Calculated properties

Compound & Case & Method & Remark & Shortest C-Cu distance [Å] & Bader charge of the C solute [e] & Expansion normal to the boundary, relative to the clean one [Å] \\
\hline
C at the Σ13 (431)[-111] symmetric tilt grain boundary in fcc Cu & interstitial, 3.07 solute atoms per nm² & r²SCAN & the solute changed the boundary's structure & 2.00 & -1.01 & 0.09 \\